formula & space group & functional & computed band gap [eV] \\
\hline
ordered Hf0.5Zr0.5Li & P4mm, No. 99 & HSE06 & 0.00 \\